Calculated properties

The (1 0 6) facet of tetragonal TiSi$_{2}$ (space group I4$_{1}$/amd) was studied in r2SCAN, where its work function equals 4.53 eV. Measurements on TiSi2 (Fddd) find a work function of 3.95 eV.
Within r2SCAN, orthorhombic FeCo$_{2}$N$_{3}$ (space group Imm2) is found to have a net moment of 0.26 μB per atom.
The (010) surface of SrHg2In (space group Cmcm) was studied in r2SCAN (remark: on (010), C next to Sr, O to Hg and Sr), where its barrier to splitting gaseous CO2 in r2SCAN equals 0.56 eV, its barrier to splitting adsorbed CO2 in r2SCAN equals 1.11 eV, its transition-state energy for splitting CO2 in r2SCAN equals 0.56 eV and its energy of CO2's fragments side by side in r2SCAN equals 0.53 eV.
The (0 1 0) facet of triclinic Mo$_{4}$Cu$_{2}$O$_{13}$ (space group P$\bar{1}$) was studied in the study of adsorption in HSE06+D4 (starting from r²SCAN's structures), where its adsorption energy of H2O by HSE06+D4 equals -0.85 eV.
SbAsTe3 (space group C2/m) was studied in r²SCAN+rVV10, where its volume equals 31.4 Å³ per atom.
Nb8Co7Ge8 (space group F-43m) was studied in r2SCAN, where its bulk modulus equals 186 GPa.
The (1 0 2) facet of tetragonal Ba$_{2}$O (space group P4/nmm) was studied in r²SCAN+rVV10, where its work function equals 2.21 eV.
Within HSEsol, MgLu$_{2}$S$_{4}$ thiospinel is found to have an energy of formation of -2.10 eV per atom.